Simulation summary

Task: estimate the the Bethe-Salpeter equation (on r2SCAN's bands) result for YF3 (P31c).
Answer: binding energy of the lowest singlet exciton by the Bethe-Salpeter equation 1.675 eV, separation of the lowest singlet from the first that isn't dark 0.000 meV and height of the lowest singlet exciton above the lowest triplet 25.0 meV

Q: What does DD-r2SCANH with spin-orbit coupling give for CsBaSb (P4/nmm)?
A: The excess of the least direct gap over the band gap by DD-r2SCANH is 0.00 eV.

Q: What does DFT (PBEsol) give for Pr2PdSb4 (P-4m2) (remark: 4f moments left out)?
A: The magnetic moment is 0.00 μB per atom.

Q: What does HSE06 hybrid DFT give for PbHgO$_2$F$_2$ (Fdd2)?
A: The computed band gap is 0.88 eV.

Task: estimate the r2SCAN+D4 result for H$_4$SeO$_3$Cl$_2$ (P1).
Answer: formation energy -0.84 eV per atom

Task: estimate the PBEsol, harmonic result for KWF$_7$ (R3).
Answer: lowest optical phonon at Γ (negative if imaginary) by PBEsol 5 cm⁻¹, highest phonon at Γ without the LO shift by PBEsol 690 cm⁻¹, lowest phonon among the waves that double the cell (negative if imaginary) by PBEsol -32 cm⁻¹, most imaginary phonon (negative, or 0 if there is none) by PBEsol -32 cm⁻¹ and top of the phonon spectrum by PBEsol 692 cm⁻¹

Task: estimate the HSEsol result for CsLaSiS4 (P212121).
Answer: computed least direct gap 3.86 eV, density 3.65 g/cm³ and energy above competing phases -59 meV/atom
Measurements on CsLaSiS4 (orthorhombic) find a density of 3.659 g/cm³ (single crystal, calculated from X-ray cell).

Task: estimate the rev-vdW-DF2 result for ScOBr (Pmmn).
Answer: density 3.84 g/cm³ and energy above competing phases -34 meV/atom

Q: What does r2SCAN meta-GGA give for TaWFe$_2$B$_2$ (Pmn2$_1$)?
A: The volume is 10.8 Å³ per atom.

Task: estimate the r2SCAN meta-GGA result for Li3SbS3 (R3c).
Answer: bulk modulus 31 GPa

Task: estimate the r2SCAN meta-GGA result for Zr$_3$TiPt$_2$ (Fd$\bar{3}$m).
Answer: density 10.23 g/cm³, energy above competing phases 56 meV/atom, cohesive energy 6.32 eV/atom and states at Fermi level 0.94 per eV per atom

Q: What does r2SCAN meta-GGA give for TaRe$_2$B$_6$ (R$\bar{3}$m)?
A: The formation energy is -0.51 eV per atom.